Simulation summary

formula & space group & case & functional & remark & result \\
\hline
HfSSe & - & two-dimensional crystal & BLYP+SOC & - & ionization potential 5.36 eV \\
Al3As2Sb & #44 & - & PET-OMAD-S (machine-learned potential) & - & bulk modulus 61 GPa \\
AlPS4 & P-42c & +3% biaxial strain in the (001) plane, other dimensions held & PET-MAD-S 1.6+D3(BJ) (machine-learned potential) & without LO-TO splitting & highest optical phonon frequency at Γ 575 cm-1 \\
MoWS2Se2 & #156 & +1% (0001) biaxial strain, out-of-plane dimension fixed & GLLB-SC & doubtful: the k-points may have missed a band edge, or a crossing of bands & me* 0.57 m0 \\